Calculations on Cd4Hg2SeSTe4 [C2] with PBEsol+D3(BJ) (remark: doubtful: it includes the strain energy of another functional's geometry) yield a formation energy referenced to the Imm2 phases of Cd2HgSTe2 and Cd2HgSeTe2 of -0.296 meV atom⁻¹.